Task: estimate the r2SCAN+rVV10 result for the (010) 180° DW in polar Pca21-phase Hf0.5Zr0.5O2 (with the tetragonal pattern kept and the polar layers shifted by half a cell, cations ordered in planes that alternate along b) (remark: not checked against measurements).
Answer: polarization jump across the domain wall, O kept within its cation tetrahedron 108.1 μC/cm² and normal expansion at the domain wall, δ⊥ 8 pm